Relaxed structures from a DFT study of Mn on Ge's site at the 90° Shockley partial in Ge (Fd-3m)

They can include metastable forms and reference structures, such as a clean host or a free molecule. Learned potentials proposed many of the starting structures, and made any amorphous part.

The defect in the dipole's cell (Ge575Mn, charge -1, net moment 4 μB), relaxed in r2SCAN:
576
Lattice="19.6782 -19.7375 0.0104 21.9969 19.7375 -0.0297 0 0 16.0607" pbc="T T T"
Ge 20.495 -16.856 0.014
Ge 22.777 -16.016 0.013
Ge 15.713 -13.59 0.008
Ge 22.691 -13.557 0.009
Ge 18.033 -12.75 0.011
Ge 24.971 -12.687 0.006
Ge 11.004 -10.304 0.016
Ge 18.014 -10.28 0.008
Ge 24.952 -10.243 0.003
Ge 20.339 -9.454 0.006
Ge 20.38 -6.989 0.006
Ge 27.287 -6.976 -0.005
Ge 15.733 -6.163 0.001
Ge 22.707 -6.16 0.002
Ge 29.594 -6.166 0.017
Ge 8.612 -6.142 0.009
Ge 36.342 -3.831 -0.003
Ge 15.839 -3.692 0.002
Ge 22.825 -3.698 0.001
Ge 29.664 -3.715 0.026
Ge 3.827 -2.873 0.02
Ge 18.214 -2.881 0
Ge 25.161 -2.867 -0.009
Ge 18.531 -0.429 0.008
Ge 1.124 0.415 0.03
Ge 35.468 2.769 -0.02
Ge 7.668 2.92 -0.005
Ge 21.154 2.868 0
Ge 14.355 3.019 0.016
Ge 30.587 3.629 0.026
Ge 23.499 3.701 -0.001
Ge 37.778 3.675 -0.014
Ge 16.659 3.763 0.002
Ge 30.626 6.115 0.03
Ge 16.719 6.199 0.005
Ge 23.608 6.163 -0.002
Ge 32.983 6.926 -0.01
Ge 19.026 7.001 -0.002
Ge 25.948 6.978 0.001
Ge 19.048 9.447 0.001
Ge 25.98 9.448 -0.002
Ge 12.157 9.461 -0.015
Ge 14.457 10.257 0.02
Ge 21.35 10.28 -0.007
Ge 28.312 10.268 0.009
Ge 21.315 12.737 -0.009
Ge 28.287 12.745 -0.005
Ge 16.73 13.482 -0.008
Ge 23.619 13.566 -0.012
Ge 23.522 16.026 -0.014
Ge 18.9 16.833 -0.015
Ge 3.49 -0.41 0.081
Ge 7.948 0.452 0.071
Ge 14.432 12.69 0.051
Ge 31.959 -2.88 0.154
Ge 13.925 0.64 0.274
Ge 32.597 -0.529 0.774
Ge 11.604 0.649 1.305
Ge 34.853 -0.657 1.802
Ge 11.039 3.002 1.841
Ge 12.199 -6.084 1.942
Ge 12.237 -3.578 1.874
Ge 24.357 0.408 1.935
Ge 8.713 7.073 1.936
Ge 17.024 -16.863 2.012
Ge 19.321 -16.02 2.02
Ge 19.224 -13.562 2.015
Ge 26.121 -13.523 1.998
Ge 14.492 -12.807 2.016
Ge 21.528 -12.733 2.013
Ge 14.497 -10.307 2.009
Ge 21.501 -10.275 2.01
Ge 28.378 -10.242 1.981
Ge 16.836 -9.469 2.018
Ge 30.692 -9.487 2.001
Ge 9.836 -9.437 2.025
Ge 23.805 -9.436 2.011
Ge 30.691 -7.067 2.007
Ge 16.878 -6.987 2.02
Ge 23.841 -6.984 2.009
Ge 9.844 -6.927 2.012
Ge 19.224 -6.172 2.016
Ge 26.151 -6.162 2.002
Ge 5.032 -3.682 2.033
Ge 19.337 -3.704 2.018
Ge 26.254 -3.708 2.003
Ge 35.245 -3.049 2.026
Ge 21.689 -2.875 2.005
Ge 28.567 -2.902 2.035
Ge 7.356 -2.824 2.043
Ge 14.682 -2.818 1.986
Ge 21.982 -0.42 1.988
Ge 28.84 -0.441 1.964
Ge 17.495 0.42 2.036
Ge 39.353 0.411 1.976
Ge 4.258 2.89 2.013
Ge 17.718 2.878 2.014
Ge 24.653 2.863 1.998
Ge 34.147 3.504 1.992
Ge 20.04 3.701 2.009
Ge 27.04 3.651 1.995
Ge 6.503 3.772 1.979
Ge 13.268 3.898 1.997
Ge 34.148 6.032 1.99
Ge 27.121 6.134 2
Ge 20.145 6.158 2.006
Ge 13.296 6.303 2.009
Ge 29.477 6.946 2.046
Ge 15.606 7.033 2.012
Ge 22.463 6.994 2.004
Ge 29.498 9.443 2.021
Ge 15.61 9.46 2.022
Ge 22.499 9.456 2.003
Ge 17.907 10.267 2.011
Ge 24.819 10.284 2.001
Ge 17.872 12.706 2.012
Ge 24.794 12.751 2
Ge 20.153 13.553 2
Ge 27.114 13.587 2.002
Ge 20.055 16.005 1.992
Ge 22.331 16.848 1.992
Ge 22.007 19.31 1.997
Ge 32.977 -6.267 2.096
Ge 32.962 -3.839 2.146
Ge 15.18 -0.386 2.083
Ge 4.666 0.438 2.087
Ge 31.679 2.759 2.097
Ge 7.081 -0.352 2.196
Ge 31.13 0.338 2.473
Ge 11.743 -0.356 3.609
Ge 11.133 -2.765 3.909
Ge 35.809 0.35 3.861
Ge 27.678 0.382 3.937
Ge 9.882 3.857 3.861
Ge 9.869 6.28 3.92
Ge 20.501 -16.851 4.028
Ge 22.781 -16.009 4.03
Ge 15.721 -13.588 4.019
Ge 22.684 -13.558 4.022
Ge 18.041 -12.753 4.022
Ge 24.972 -12.726 4.016
Ge 11.004 -10.307 4.026
Ge 18.02 -10.286 4.02
Ge 24.938 -10.281 4.014
Ge 20.342 -9.461 4.018
Ge 27.232 -9.461 3.997
Ge 13.333 -9.433 4.007
Ge 20.381 -6.998 4.018
Ge 27.24 -7.033 4.008
Ge 13.353 -6.927 3.985
Ge 29.55 -6.298 4.011
Ge 22.702 -6.165 4.015
Ge 8.683 -6.053 4.03
Ge 15.716 -6.133 4.026
Ge 29.58 -3.891 4.024
Ge 15.794 -3.651 4.033
Ge 22.812 -3.708 4.011
Ge 8.671 -3.531 4.023
Ge 3.799 -2.881 4.03
Ge 18.191 -2.866 4.028
Ge 25.135 -2.881 4.005
Ge 3.469 -0.418 4.035
Ge 25.362 -0.423 3.986
Ge 38.202 -0.44 3.952
Ge 1.14 0.425 4.009
Ge 20.878 0.413 4.029
Ge 28.162 2.818 4.036
Ge 35.479 2.818 3.976
Ge 14.291 2.907 3.981
Ge 21.162 2.868 4.014
Ge 7.616 3.019 4.014
Ge 16.604 3.707 4.016
Ge 23.507 3.7 4.003
Ge 37.8 3.68 3.987
Ge 16.697 6.161 4.017
Ge 23.617 6.168 4.006
Ge 32.994 6.919 4.008
Ge 19.008 6.975 4.013
Ge 25.96 6.987 4.001
Ge 12.157 7.074 4.014
Ge 19.039 9.424 4.012
Ge 12.153 9.492 4.02
Ge 25.998 9.467 4.004
Ge 14.467 10.245 4.038
Ge 21.339 10.268 4.011
Ge 28.334 10.311 4.015
Ge 21.307 12.726 4.008
Ge 28.334 12.805 4.007
Ge 16.729 13.505 4.032
Ge 23.608 13.557 4.004
Ge 23.504 16.014 3.999
Ge 18.909 16.842 4.003
Ge 36.35 -3.795 4.054
Ge 18.506 -0.413 4.084
Ge 14.038 0.444 4.064
Ge 30.604 3.584 4.138
Ge 30.635 6.089 4.079
Ge 14.452 12.667 4.068
Ge 31.809 -2.992 4.177
Ge 8.047 0.631 4.3
Ge 31.224 -0.649 4.759
Ge 10.358 0.642 5.341
Ge 28.908 -0.64 5.769
Ge 10.918 2.984 5.87
Ge 17.009 -16.867 6.034
Ge 19.311 -16.03 6.037
Ge 19.217 -13.569 6.035
Ge 26.117 -13.508 6.038
Ge 14.547 -12.746 6.027
Ge 21.522 -12.743 6.032
Ge 14.525 -10.267 6.014
Ge 21.49 -10.286 6.03
Ge 28.384 -10.256 6
Ge 23.794 -9.457 6.022
Ge 30.684 -9.459 6.036
Ge 9.836 -9.444 6.036
Ge 16.858 -9.45 6.025
Ge 16.893 -6.98 6.022
Ge 23.819 -7.01 6.024
Ge 30.682 -7.038 6.043
Ge 9.845 -6.938 6.034
Ge 19.236 -6.169 6.024
Ge 26.125 -6.203 6.017
Ge 12.194 -6.092 6.01
Ge 26.187 -3.767 6.02
Ge 5.014 -3.7 6.028
Ge 19.349 -3.707 6.023
Ge 12.225 -3.588 5.985
Ge 28.488 -3.021 6.007
Ge 21.697 -2.875 6.021
Ge 35.178 -2.931 6.028
Ge 7.318 -2.819 6.02
Ge 34.911 -0.458 5.96
Ge 21.987 -0.422 6.031
Ge 24.317 0.425 6.009
Ge 39.363 0.409 5.955
Ge 4.261 2.902 6.028
Ge 17.702 2.871 6.028
Ge 24.63 2.878 6.02
Ge 13.229 3.742 5.998
Ge 20.034 3.691 6.019
Ge 27.001 3.692 6.016
Ge 34.311 3.659 6.025
Ge 6.513 3.795 6.042
Ge 34.224 6.137 6.013
Ge 13.264 6.188 6.006
Ge 20.141 6.151 6.019
Ge 27.104 6.162 6.018
Ge 8.728 7.049 5.956
Ge 15.573 6.985 6.026
Ge 22.463 6.983 6.015
Ge 29.457 6.976 6.047
Ge 15.596 9.423 6.04
Ge 22.497 9.446 6.015
Ge 29.491 9.463 6.027
Ge 17.9 10.235 6.021
Ge 24.817 10.271 6.012
Ge 17.877 12.675 6.02
Ge 24.788 12.738 6.009
Ge 20.153 13.552 6.015
Ge 27.104 13.574 6.01
Ge 20.066 16.01 6.012
Ge 22.344 16.852 6.01
Ge 22.045 19.32 5.99
Ge 32.984 -6.269 6.082
Ge 32.959 -3.848 6.131
Ge 14.639 -2.817 6.067
Ge 6.8 -0.381 6.129
Ge 4.495 0.434 6.068
Ge 17.328 0.425 6.097
Ge 31.985 2.803 6.13
Ge 14.9 -0.348 6.203
Ge 32.634 0.39 6.426
Ge 10.228 -0.388 7.62
Ge 27.92 0.354 7.85
Ge 10.854 -2.801 7.916
Ge 36.036 0.37 7.946
Ge 9.885 3.844 7.912
Ge 20.494 -16.855 8.049
Ge 22.776 -16.017 8.046
Ge 15.726 -13.571 8.044
Ge 22.689 -13.558 8.041
Ge 18.045 -12.741 8.045
Ge 24.968 -12.691 8.038
Ge 11.006 -10.3 8.046
Ge 18.018 -10.273 8.04
Ge 24.947 -10.248 8.034
Ge 13.343 -9.458 8.025
Ge 20.341 -9.451 8.038
Ge 27.249 -9.429 8.008
Ge 13.379 -6.968 8.001
Ge 20.378 -6.988 8.039
Ge 27.274 -6.989 8.024
Ge 15.735 -6.161 8.033
Ge 22.703 -6.163 8.034
Ge 29.582 -6.188 8.047
Ge 8.613 -6.141 8.039
Ge 36.333 -3.805 8.008
Ge 8.53 -3.665 8.028
Ge 15.84 -3.691 8.034
Ge 22.812 -3.701 8.035
Ge 18.215 -2.881 8.034
Ge 25.143 -2.874 8.025
Ge 18.532 -0.428 8.043
Ge 25.509 -0.426 7.956
Ge 38.342 -0.439 7.991
Ge 20.87 0.413 8.026
Ge 28.198 2.822 7.982
Ge 35.513 2.811 8.04
Ge 7.667 2.92 8.025
Ge 21.15 2.867 8.031
Ge 14.355 3.018 8.046
Ge 23.493 3.702 8.027
Ge 37.816 3.698 8.029
Ge 16.658 3.762 8.034
Ge 30.639 6.101 8.034
Ge 16.719 6.198 8.036
Ge 23.605 6.164 8.027
Ge 9.861 6.265 7.965
Ge 32.994 6.93 8.021
Ge 12.161 7.039 8.008
Ge 19.027 6.996 8.028
Ge 25.944 6.981 8.026
Ge 19.051 9.441 8.03
Ge 12.158 9.46 8.016
Ge 25.978 9.451 8.025
Ge 14.462 10.246 8.048
Ge 21.351 10.279 8.023
Ge 28.308 10.278 8.032
Ge 21.317 12.737 8.022
Ge 28.286 12.752 8.022
Ge 16.727 13.498 8.013
Ge 23.62 13.567 8.019
Ge 23.526 16.027 8.019
Ge 18.901 16.83 8.014
Ge 29.62 -3.741 8.053
Ge 3.829 -2.871 8.053
Ge 3.493 -0.408 8.117
Ge 1.127 0.417 8.07
Ge 7.948 0.452 8.102
Ge 30.612 3.6 8.056
Ge 14.441 12.676 8.077
Ge 31.935 -2.991 8.174
Ge 13.927 0.64 8.305
Ge 32.509 -0.647 8.68
Ge 11.605 0.649 9.335
Ge 34.796 -0.642 9.78
Ge 12.237 -3.578 9.905
Ge 11.039 3.001 9.871
Ge 26.121 -13.523 10.03
Ge 21.528 -12.733 10.047
Ge 14.497 -10.306 10.042
Ge 21.501 -10.275 10.043
Ge 28.377 -10.244 10.013
Ge 30.689 -9.49 10.032
Ge 23.805 -9.437 10.043
Ge 30.688 -7.071 10.04
Ge 23.84 -6.985 10.041
Ge 9.845 -6.927 10.042
Ge 19.224 -6.171 10.049
Ge 26.15 -6.163 10.033
Ge 12.199 -6.084 9.973
Ge 26.25 -3.709 10.034
Ge 35.231 -3.035 10.034
Ge 21.689 -2.875 10.044
Ge 14.683 -2.818 10.018
Ge 21.987 -0.42 10.03
Ge 28.794 -0.44 9.973
Ge 24.364 0.408 9.984
Ge 39.352 0.41 10.03
Ge 4.259 2.889 10.046
Ge 17.718 2.878 10.046
Ge 24.651 2.864 10.021
Ge 34.157 3.51 10.04
Ge 20.04 3.7 10.041
Ge 27.036 3.656 10.011
Ge 6.503 3.772 10.011
Ge 13.268 3.898 10.027
Ge 34.149 6.037 10.027
Ge 27.119 6.138 10.02
Ge 20.145 6.156 10.037
Ge 13.296 6.303 10.04
Ge 15.606 7.033 10.044
Ge 22.464 6.993 10.035
Ge 29.474 6.952 10.049
Ge 8.712 7.071 9.968
Ge 29.497 9.447 10.033
Ge 22.499 9.455 10.034
Ge 17.907 10.266 10.034
Ge 24.819 10.283 10.031
Ge 17.872 12.705 10.03
Ge 24.795 12.75 10.031
Ge 20.154 13.552 10.03
Ge 27.114 13.587 10.033
Ge 20.055 16.003 10.023
Ge 22.331 16.847 10.023
Ge 22.007 19.309 10.037
Ge 17.027 -16.864 10.061
Ge 19.323 -16.02 10.059
Ge 19.224 -13.562 10.051
Ge 14.493 -12.805 10.051
Ge 16.837 -9.468 10.051
Ge 9.837 -9.437 10.055
Ge 16.878 -6.987 10.053
Ge 32.982 -6.298 10.12
Ge 5.034 -3.683 10.065
Ge 19.337 -3.703 10.054
Ge 28.563 -2.903 10.07
Ge 7.357 -2.824 10.074
Ge 15.181 -0.386 10.116
Ge 4.669 0.438 10.121
Ge 17.497 0.421 10.07
Ge 31.682 2.781 10.132
Ge 15.61 9.46 10.056
Ge 32.972 -3.882 10.173
Ge 7.084 -0.353 10.228
Ge 31.085 0.366 10.341
Ge 11.742 -0.357 11.639
Ge 11.133 -2.765 11.94
Ge 35.708 0.295 11.932
Ge 9.883 3.856 11.892
Ge 24.975 -12.721 12.047
Ge 24.943 -10.275 12.045
Ge 27.237 -9.451 12.028
Ge 13.33 -9.435 12.04
Ge 27.251 -7.02 12.039
Ge 13.352 -6.928 12.016
Ge 29.561 -6.276 12.044
Ge 22.705 -6.163 12.048
Ge 22.822 -3.705 12.046
Ge 25.149 -2.876 12.042
Ge 25.408 -0.421 12.028
Ge 38.148 -0.448 11.978
Ge 1.143 0.424 12.044
Ge 27.741 0.39 12.002
Ge 35.439 2.777 12.04
Ge 14.291 2.908 12.012
Ge 21.166 2.868 12.045
Ge 7.617 3.018 12.045
Ge 16.604 3.709 12.048
Ge 23.513 3.699 12.033
Ge 37.767 3.656 12.027
Ge 16.697 6.162 12.05
Ge 23.62 6.167 12.036
Ge 9.869 6.28 11.951
Ge 32.985 6.916 12.043
Ge 19.008 6.977 12.042
Ge 25.963 6.985 12.03
Ge 12.157 7.073 12.045
Ge 19.038 9.427 12.041
Ge 25.999 9.464 12.033
Ge 21.339 10.268 12.041
Ge 28.337 10.303 12.041
Ge 21.306 12.725 12.038
Ge 28.336 12.798 12.035
Ge 16.728 13.495 12.045
Ge 23.608 13.555 12.035
Ge 23.503 16.012 12.03
Ge 18.905 16.842 12.028
Ge 20.504 -16.851 12.064
Ge 22.783 -16.008 12.063
Ge 15.706 -13.607 12.055
Ge 22.687 -13.556 12.054
Ge 18.029 -12.763 12.056
Ge 11.003 -10.31 12.058
Ge 18.015 -10.293 12.053
Ge 20.339 -9.463 12.051
Ge 20.382 -7 12.05
Ge 8.683 -6.055 12.061
Ge 15.715 -6.134 12.058
Ge 29.609 -3.862 12.058
Ge 36.352 -3.811 12.056
Ge 15.794 -3.651 12.066
Ge 8.671 -3.533 12.054
Ge 3.798 -2.883 12.062
Ge 18.19 -2.866 12.061
Ge 3.472 -0.42 12.068
Ge 18.508 -0.412 12.118
Ge 14.036 0.445 12.094
Ge 20.883 0.413 12.068
Ge 28.152 2.84 12.052
Ge 30.559 3.641 12.147
Ge 30.617 6.121 12.081
Ge 12.151 9.492 12.051
Ge 14.465 10.246 12.072
Ge 14.447 12.668 12.109
Ge 31.851 -2.977 12.173
Ge 8.049 0.63 12.331
Ge 31.483 -0.563 12.585
Ge 10.359 0.641 13.372
Ge 29.101 -0.584 13.793
Ge 10.919 2.984 13.901
Ge 14.51 -10.29 14.044
Ge 28.384 -10.254 14.031
Ge 26.145 -6.177 14.048
Ge 12.192 -6.093 14.04
Ge 26.237 -3.734 14.05
Ge 12.223 -3.589 14.015
Ge 28.548 -2.958 14.042
Ge 7.317 -2.821 14.05
Ge 34.749 -0.606 14.004
Ge 24.344 0.421 14.046
Ge 39.339 0.397 13.975
Ge 13.229 3.743 14.028
Ge 20.037 3.694 14.049
Ge 34.185 6.077 14.048
Ge 13.264 6.189 14.036
Ge 20.143 6.155 14.05
Ge 22.466 6.983 14.046
Ge 8.728 7.05 13.986
Ge 22.498 9.445 14.046
Ge 17.897 10.238 14.05
Ge 24.82 10.268 14.044
Ge 17.873 12.677 14.047
Ge 24.788 12.735 14.04
Ge 20.15 13.551 14.044
Ge 27.106 13.567 14.041
Ge 20.058 16.008 14.041
Ge 22.337 16.851 14.038
Ge 22.03 19.317 14.013
Ge 16.999 -16.877 14.063
Ge 19.303 -16.034 14.067
Ge 19.215 -13.572 14.065
Ge 26.119 -13.507 14.069
Ge 14.512 -12.779 14.058
Ge 21.521 -12.741 14.063
Ge 21.495 -10.282 14.06
Ge 16.846 -9.463 14.056
Ge 30.682 -9.457 14.066
Ge 9.834 -9.447 14.067
Ge 23.801 -9.447 14.052
Ge 16.889 -6.989 14.053
Ge 23.836 -6.996 14.055
Ge 30.681 -7.036 14.075
Ge 9.843 -6.94 14.064
Ge 19.233 -6.173 14.055
Ge 32.972 -6.25 14.118
Ge 5.014 -3.706 14.058
Ge 19.35 -3.71 14.054
Ge 35.217 -3 14.055
Ge 21.701 -2.875 14.053
Ge 14.636 -2.817 14.098
Ge 22.004 -0.423 14.064
Ge 4.498 0.434 14.098
Ge 17.325 0.426 14.126
Ge 31.769 2.723 14.113
Ge 4.264 2.902 14.059
Ge 17.705 2.871 14.058
Ge 24.636 2.877 14.051
Ge 34.175 3.572 14.055
Ge 27.003 3.692 14.051
Ge 6.514 3.795 14.073
Ge 27.105 6.161 14.05
Ge 15.572 6.988 14.058
Ge 29.458 6.974 14.081
Ge 15.593 9.427 14.075
Ge 29.49 9.459 14.058
Ge 32.958 -3.825 14.172
Ge 6.802 -0.382 14.159
Ge 14.898 -0.348 14.233
Mn 32.54 0.41 14.539
Ge 10.228 -0.389 15.651
Ge 10.853 -2.802 15.946
Ge 35.973 0.319 15.93
Ge 27.997 0.358 15.876
Ge 9.885 3.844 15.942
Ge 27.254 -9.42 16.038
Ge 13.378 -6.971 16.03
Ge 25.558 -0.423 15.989
Ge 38.308 -0.44 16.007
Ge 20.868 0.414 16.048
Ge 28.198 2.832 16.027
Ge 9.862 6.266 15.995
Ge 12.161 7.04 16.038
Ge 13.34 -9.461 16.054
Ge 8.529 -3.666 16.058
